Task: estimate the OFR2 result for AlGa$_2$As$_2$P in F222 (remark: doubtful: it includes the strain energy of another functional's geometry).
Answer: excess enthalpy over a mechanical mixture of F222 Ga$_2$AlAs$_3$ and F222 Ga$_2$AlP$_3$ 12.36 meV atom⁻¹

Q: What does SevenNet-0 (machine-learned potential) give for AlGa$_2$AsP$_2$ in C2 (remark: doubtful: the cell and its end members may not have kept one structure)?
A: The excess enthalpy over a mechanical mixture of F222 Ga$_2$AlAs$_3$ and F222 Ga$_2$AlP$_3$ is 22.25 meV atom⁻¹.